r²SCAN gives tetragonal NaBeAs (P4/nmm, #129) a calculated band gap of 1.79 eV.

B3PW91 predicts that monoclinic MgPbP2O8 (C2/m, #12) (in the unit cell of MgSnP2O8) has a calculated band gap of 3.15 eV.

PBEsol gives orthorhombic SnO2 (Fddd, #70) (remark: doubtful: two programs disagree under PBEsol) a calculated band gap of 1.49 eV. In the lab, SnO2 (P42/mnm) shows a band gap of 3.6 eV (n-type).

r²SCAN gives trigonal BaLaIr (P3m1, #156) a calculated band gap of 0.00 eV.

HSE06 gives BaMnP (P4/nmm) (remark: doubtful: it relaxed to a cell whose proportions differ from the given one's by over 8%) a calculated band gap of 0.00 eV.

mTASK predicts that MgSnO3 (P21/m) has a calculated band gap of 3.54 eV. Experimentally, MgSnO3 (phase not stated) has an optical gap of 3.38 eV (film, direct allowed, spray-deposited from 1:1 Mg:Sn solution, annealed at 500 C, Tauc plot).

HSE06 gives orthorhombic InNbO4 (Cmcm, #63) a calculated band gap of 4.94 eV.

r2SCAN+SOC predicts that monoclinic Mg6Ti2NbPb3 (C2/m, #12) has a calculated band gap of 0.00 eV.

HSE06 gives tetragonal SrPtGe3 (I4mm, #107) ([001] axis strained uniaxially by +3.6%) a calculated band gap of 0.00 eV. When unstrained SrPtGe3 (BaNiSn3 type, I4mm) is measured, the band gap is 0 eV (a metal, no gap).

r²SCAN predicts that monoclinic LuTaO4 (C2/m, #12) has a calculated band gap of 4.31 eV.

HSE06 predicts that AgCd2InS4 (I-42m) (on the lattice of AgZn2InS4) has a calculated band gap of 2.04 eV.

DD-r2SCANH predicts that orthorhombic CdZn3SeS3 (Amm2, #38) has a calculated band gap of 2.69 eV.

HISS+SOC gives rhombohedral InAl4Sb3As2 (R3m, #160) (in the unit cell of GaAl4Sb3As2) a calculated band gap of 1.33 eV.

LDA gives monoclinic Li2ZnScInSe4S (Cm, #8) a calculated band gap of 1.77 eV.

PBEsol gives antifluorite Mg2Ge (Fm-3m) (remark: doubtful: the gap is so narrow that the bands may be crossed or inverted) a calculated band gap of 0.08 eV. In the lab, it shows a band gap of 0.53 eV (300 K, indirect).

HSE06 gives rhombohedral Pb4CdSTe4 (R-3m, #166) a calculated band gap of 0.88 eV.

MS2 gives monoclinic VBiO4 (C2/c, #15) a calculated band gap of 2.41 eV.

vdW-DF predicts that tetragonal HfGeO4 (I-4m2, #119) has a calculated band gap of 2.19 eV.

HSE06 predicts that Ca3Tl3SeS2Cl3 (Cm) (+2% uniaxial strain along [100], other dimensions held) has a calculated band gap of 3.25 eV.

MS-PBEl predicts that Mg2GeSe4 (I-42m) has a calculated band gap of 2.48 eV. When Mg2GeSe4 (orthorhombic, Pnma) is measured, the band gap is 2.02 eV (single crystal).

HSE12s gives monoclinic SnPtS2TeSe (C2/m, #12) a calculated band gap of 0.98 eV.

r2SCAN0 gives rhombohedral Li3NbSeTe3 (R3m, #160) a calculated band gap of 1.79 eV.

rev-vdW-DF2 gives orthorhombic SiS2 a calculated band gap of 2.53 eV.

optB88-vdW gives tetragonal HfV5Sn2 (P-4m2, #115) a calculated band gap of 0.00 eV.